Simulation summary

The (112̄0) surface plane of hexagonal tungsten mononitride (P6̄m2, No. 187) (10.0 Å thin film) was studied in PBEsol, where its surface energy per unit area equals 2.08 J m⁻².
The (101) surface plane of SrNi₂Ge₂ (strontium nickel germanide) (I4/mmm, No. 139) (3.8 Å thin film) was studied in r2SCAN+rVV10 (remark: doubtful: it includes the strain energy of another functional's geometry), where its surface energy per unit area equals 1.24 J m⁻².
The (010) surface of CrMnAs2 (Pmc21) (6.1 Å film) was studied in LDA (remark: doubtful: it includes the strain energy of another functional's geometry), where its surface energy per unit area equals 2.47 J m⁻².
The (010) surface plane of beta-zirconium monosilicide (Cmcm, No. 63) (19.8 Å thin film) was studied in PBE (remark: doubtful: it includes the strain energy of another functional's geometry), where its surface energy per unit area equals 2.05 J m⁻².
Within r²SCAN, the (11-20) surface of LiNbO2 (P63/mmc) (5.7 Å film) is found to have a surface energy per unit area of 2.36 J m⁻².
The (100) surface plane of aluminium orthovanadate (I4̄m2, No. 119) (3.7 Å thin film) was studied in PBE, where its surface energy per unit area equals 0.21 J m⁻².
Within PBEsol, the (001) surface plane of titanium(IV) oxide-II (4.9 Å thin film) is found to have a surface energy per unit area of 1.04 J m⁻². Experimentally, TiO2 (rutile, P42/mnm) has a mean surface energy of 2.2 J/m² (calorimetry).
The (101̄0) surface plane of Hf₃Sb₂S₃ (P6̄2m, No. 189) (6.3 Å thin film) was studied in MACE-MPA-0 (machine-learned potential), where its surface energy per unit area equals 1.32 J m⁻².
The (110) surface of zinc-blende ZnSe (F-43m) (6.1 Å film) was studied in PBEsol+D3(BJ) (remark: doubtful: it includes the strain energy of another functional's geometry), where its surface energy per unit area equals 0.74 J m⁻². In the lab, the (110) surface of ZnSe (F-43m) shows a surface energy of 0.6 J/m² ((110) face, fracture energy, fracture experiments).
The (100) surface of MoSi2-type Zr2Pd (I4/mmm) (8.3 Å film) was studied in LDA (remark: doubtful: it includes the strain energy of another functional's geometry), where its surface energy per unit area equals 2.23 J m⁻².
Within r²SCAN, the (100) surface plane of PtPdSi (platinum palladium silicide) (C2/m, No. 12) (6.5 Å thin film) (remark: doubtful: it includes the strain energy of another functional's geometry) is found to have a surface energy per unit area of 1.22 J m⁻².
Within PBE, the (112̄0) surface plane of Nb₃CN₂ (P6̄m2, No. 187) (7.5 Å thin film) is found to have a surface energy per unit area of 2.73 J m⁻².